Computed values

| Compound | Space group | Case | Functional | Remark | Result |
|---|---|---|---|---|---|
| rhombohedral MgHg4S3Se2 | R3m | - | MACE-MPA-0 (machine-learned potential) | - | elastic constant C44 12.12 GPa; Poisson's ratio (Hill average) 0.359; longitudinal speed of sound in a polycrystal 3.151 km/s; transverse speed of sound in a polycrystal 1.479 km/s; elastic Debye temperature 163.7 K |
| tetragonal Yb2NiPdSb2 | P-4m2 | using the Yb2PdPtSb2 cell parameters | PBEsol | doubtful: the cells may be in different spin or electronic states, so their differences needn't come from the stated change | elastic constant C44 29.02 GPa |